formula & case & theory & remark & fragmentation energy at 0 K [eV] \\
\hline
gas-phase dissociation SiF3(acac)⁻ → SiF2(acac) + F⁻ & acac: acetylacetonato & ωB97M-V//ωB97X-D3(BJ) & not checked against measurements & 2.91 \\
gas-phase dissociation SiMe3(NEtMe)⁺ → SiMe2(NEtMe)⁺ + CH3 & - & ωB97M-V//ωB97X-D3(BJ) & not checked against measurements & 1.75 \\
the gas-phase dissociation RhCp(PH3)⁺ → RhCp + PH3⁺ & - & ωB97M-V//ωB97X-D3(BJ) & not checked against measurements & 5.13 \\
GaH⁺ formation from gaseous GaHF⁺ by neutral loss of F & - & ωB97M-V//ωB97X-D3(BJ) & not checked against measurements & 4.49 \\
bond cleavage in gaseous IrClBr2⁻ yielding IrClBr⁻ and a neutral Br atom & - & ωB97M-V//ωB97X-D3(BJ) & not checked against measurements; a ground state's spin is unsure & 2.26 \\
gas-phase dissociation InH2(SMe)⁺ → InH(SMe)⁺ + H & - & ωB97M-V//ωB97X-D3(BJ) & not checked against measurements & 1.23 \\
gas-phase dissociation BHMe2⁺ → BMe2⁺ + H & - & ωB97M-V//ωB97X-D3(BJ) & not checked against measurements & 0.15 \\
gas-phase elimination of an atomic fluorine anion from CFClBr2⁻ to leave CClBr2 & - & ωB97M-V//ωB97X-D3(BJ) & not checked against measurements & 2.43 \\
gas-phase dissociation Zn(OAc)2⁺ (rearranged) → Zn(OAc)⁺ + OAc & - & ωB97M-V//ωB97X-D3(BJ) & not checked against measurements & 2.55 \\
CF3⁻ loss from C6F12O⁻ to form CF3CFC(O)CF2CF3 in the gas phase & parent molecule: perfluoro(2-methyl-3-pentanone) & ωB97M-V//ωB97X-D3(BJ) & not checked against measurements & 3.28 \\
the gas-phase dissociation BBr2(SH)⁺ → BBr(SH) + Br⁺ & - & ωB97M-V//ωB97X-D3(BJ) & not checked against measurements & 5.88 \\
gas-phase dissociation GaMeBr⁻ → GaBr⁻ + CH3 & - & ωB97M-V//ωB97X-D3(BJ) & not checked against measurements & 2.55 \\